V10MnCuSi4 [I-42m], 20 GPa
functional: PBEsol
average volume per atom: 11.4 Å³/atom

MgLa2Cu3Al4 [P-4m2]
functional: MGGAC
DOS within ~0.2 eV of E_F: 0.593 states/eV per atom

C3I3N3 [R-3c], 3 GPa
functional: DD-r2SCANH
theoretical minimum direct band gap: 3.987 eV

CoCu3Al6 [P3m1]
functional: mBEEF
remark: doubtful: it includes the strain energy of another functional's geometry
formation enthalpy: -0.37 eV/atom